Computed values

r2SCAN meta-GGA gives Ta substituting for Zr in Zr2Ti3VC6 (space group P4/mmm) (on 1 of 8 sublattice sites) a DOS within ~0.4 eV of E_F of 0.269 states/eV per atom. OFR2 gives HfRhPtAl (space group I-4m2) a DOS within ~0.4 eV of E_F of 0.312 states/eV per atom.